Calculated properties

At the r²SCAN level, a tungsten-for-niobium substitution (W_Nb) in ferroelectric LiNbO3 (space group R3c, rhombohedral) (remark: the spin is unsure; this charge state isn't settled) shows a W local moment for q = -1 (PAW sphere) of 0.80 μB.
At the r²SCAN level, interstitial tungsten (W_i) in zinc-blende AlP (space group F-43m, cubic) (remark: the spin is unsure; a lower state may be missing) shows a W local moment for q = +1 (PAW sphere) of 0.66 μB.
At the r²SCAN level, interstitial W in zinc-blende AlAs (space group F-43m) (remark: the spin is unsure; a lower state may be missing) shows a W local moment for q = +1 (PAW sphere) of 0.68 μB.